First-principles data

Crystal & Symmetry & Method & Remark & Enthalpy of mixing ΔH$_{mix}$ from the R3 end members Lu$_2$GaAlO$_6$ and Sc$_2$GaAlO$_6$ [meV atom⁻¹] \\
\hline
AlGaScLuO$_6$ & R3, No. 146 & PBEsol & doubtful: it includes the strain energy of another functional's geometry & 1.687 \\
Al$_2$Ga$_2$ScLu$_3$O$_{12}$ & R3, No. 146 & PBE0 & doubtful: it includes the strain energy of another functional's geometry & 6.038 \\